Calculated properties

r2SCAN with hybrid band edges gives amorphous Mg0.8Al0.2O0.67N0.29 on GaN (remark: a learned potential made the glass) a VBO (barrier for holes from GaN into Mg$_{0.8}$Al$_{0.2}$O$_{0.67}$N$_{0.29}$) of 0.139 eV.
r2SCAN with HSE06 band edges gives W$_3$Pd/a-Al$_2$O$_3$ (remark: a learned potential made the glass; doubtful) a Φ$_{Bp}$ of 4.217 eV.
r2SCAN with HSE06 band edges gives Y3Sb on amorphous HfO2 (remark: a learned potential made the glass; doubtful) a Φ$_{Bp}$ of 4.595 eV.
r2SCAN with HSE06 band edges predicts that crystalline HfTiC$_2$/a-HfO$_2$ (remark: a learned potential made the glass; doubtful) has a Φ$_{Bp}$ of 3.192 eV.
r2SCAN with HSE06 band edges gives crystalline AlTa on amorphous ZrO2 with 2 O/nm² between them (remark: a learned potential made the glass; doubtful) a Φ$_{Bp}$ of 3.971 eV.
r2SCAN with HSE06 band edges predicts that Sr$_3$Pt/a-SiO$_2$ (remark: a learned potential made the glass; doubtful) has a Φ$_{Bp}$ of 6.341 eV.
r2SCAN with HSE06 band edges predicts that crystalline Ta$_3$Pt/a-HfSiO$_4$, with 2 interfacial O atoms per nm² (remark: a learned potential made the glass; doubtful) has a Φ$_{Bp}$ of 4.386 eV.
r2SCAN with hybrid band edges predicts that amorphous La0.7B0.3O1.29N0.14 on GaN (remark: a learned potential made the glass) has a VBO (barrier for holes from GaN into La$_{0.7}$B$_{0.3}$O$_{1.29}$N$_{0.14}$) of -0.086 eV.
r2SCAN with HSE06 band edges predicts that crystalline Ta$_3$WC$_4$/a-Al$_2$O$_3$ (remark: a learned potential made the glass; doubtful) has a Φ$_{Bp}$ of 4.521 eV.
r2SCAN with hybrid band edges predicts that amorphous Al2Hf2O7 on 4H-SiC (remark: a learned potential made the glass) has a VBO (barrier for holes from 4H-SiC into Al$_2$Hf$_2$O$_7$) of 2.27 eV.
r2SCAN with HSE06 band edges predicts that crystalline RuTa on amorphous ZrO2 with 4.5 O/nm² between them (remark: a learned potential made the glass; doubtful) has a Φ$_{Bp}$ of 3.753 eV.
r2SCAN+rVV10 with HSE06 band edges predicts that the hafnium ditelluride/1L-Bi$_2$Se$_3$ junction (remark: this method failed a lab check: a barrier's change between two contacts, against spectra) has a Φ$_{Bp}$ of 1.371 eV.
r2SCAN with HSE06 band edges predicts that crystalline Mo3WC4 on amorphous Al2O3 with 4.5 O/nm² between them (remark: a learned potential made the glass; doubtful) has a Φ$_{Bp}$ of 3.697 eV.
r2SCAN with HSE06 band edges predicts that Ca$_3$Cd/a-Al$_2$O$_3$ (remark: a learned potential made the glass; doubtful) has a Φ$_{Bp}$ of 5.195 eV.
r2SCAN with HSE06 band edges gives crystalline Ti$_3$W/a-HfSiO$_4$, with 2 interfacial O atoms per nm² (remark: a learned potential made the glass; doubtful) a Φ$_{Bp}$ of 4.779 eV.
r2SCAN with HSE06 band edges predicts that crystalline NbTiC$_2$/a-ZrO$_2$ (remark: a learned potential made the glass; doubtful) has a Φ$_{Bp}$ of 3.858 eV.
r2SCAN with HSE06 band edges gives crystalline Ir$_3$Ta/a-HfO$_2$, with 7 interfacial O atoms per nm² (remark: a learned potential made the glass; doubtful) a Φ$_{Bp}$ of 2.723 eV.
r2SCAN with HSE06 band edges gives crystalline tungsten mononitride/a-Al$_2$O$_3$, with 4.5 interfacial O atoms per nm² (remark: a learned potential made the glass; doubtful) a Φ$_{Bp}$ of 3.11 eV.
r2SCAN with HSE06 band edges gives crystalline ScVC$_2$/a-ZrO$_2$, with 2 interfacial O atoms per nm² (remark: a learned potential made the glass; doubtful) a Φ$_{Bp}$ of 4.327 eV.
r2SCAN with HSE06 band edges gives Cu$_3$Ga/a-HfO$_2$ (remark: a learned potential made the glass; doubtful) a Φ$_{Bp}$ of 3.855 eV.
r2SCAN with HSE06 band edges predicts that crystalline tungsten carbide/a-ZrO$_2$ (remark: a learned potential made the glass; doubtful) has a Φ$_{Bp}$ of 3.866 eV.
r2SCAN with HSE06 band edges predicts that BaSn/a-ZrO$_2$ (remark: a learned potential made the glass; doubtful) has a Φ$_{Bp}$ of 4.305 eV.
r2SCAN with HSE06 band edges gives crystalline Ta3Zr on amorphous ZrO2 with 4.5 O/nm² between them (remark: a learned potential made the glass; doubtful) a Φ$_{Bp}$ of 4.202 eV.
r2SCAN with HSE06 band edges predicts that largely disordered RuTl/a-Al$_2$O$_3$, with 7 interfacial O atoms per nm² (remark: a learned potential made the glass; doubtful) has a Φ$_{Bp}$ of 3.245 eV.
r2SCAN with HSE06 band edges predicts that largely disordered AgMg/a-HfO$_2$, with 7 interfacial O atoms per nm² (remark: a learned potential made the glass; doubtful) has a Φ$_{Bp}$ of 4.233 eV.
r2SCAN with HSE06 band edges predicts that crystalline TaZrN2 on amorphous HfSiO4 with 7 O/nm² between them (remark: a learned potential made the glass; doubtful) has a Φ$_{Bp}$ of 4.113 eV.
r2SCAN with HSE06 band edges gives crystalline TaTi on amorphous HfSiO4 with 2 O/nm² between them (remark: a learned potential made the glass; doubtful) a Φ$_{Bp}$ of 4.58 eV.
r2SCAN with HSE06 band edges predicts that largely disordered lanthanum/a-Al$_2$O$_3$, with 2 interfacial O atoms per nm² (remark: a learned potential made the glass; doubtful) has a Φ$_{Bp}$ of 5.089 eV.
r2SCAN with HSE06 band edges predicts that La$_3$Ti/a-HfSiO$_4$ (remark: a learned potential made the glass; doubtful) has a Φ$_{Bp}$ of 5.128 eV.
r2SCAN with HSE06 band edges gives HfV/a-ZrO$_2$ (remark: a learned potential made the glass; doubtful) a Φ$_{Bp}$ of 4.181 eV.
r2SCAN with hybrid band edges gives a-Y$_{0.7}$Ga$_{0.3}$O$_{0.91}$N$_{0.39}$ on a 4H-SiC substrate (remark: a learned potential made the glass) a VBO (barrier for holes from 4H-SiC into Y$_{0.7}$Ga$_{0.3}$O$_{0.91}$N$_{0.39}$) of 0.95 eV.
r2SCAN with HSE06 band edges predicts that Ru$_3$Ti/a-Al$_2$O$_3$ (remark: a learned potential made the glass; doubtful) has a Φ$_{Bp}$ of 4.13 eV.